Compound  Symmetry  Case  Theory  Workfunction [eV]
ReB2-type tungsten diboride  #194  (10-10) face, 5.0 Å film  DFT (PBEsol)  4.55